Computed values

Mg3InN3 [P4/mmm, No. 123] by DFT-LDA => lowest zone-centre optic mode frequency (negative when imaginary) 98.51 cm-1
CaLaPd2As2 [P-3m1] by PET-OMat-S (machine-learned potential) => bulk modulus B 75 GPa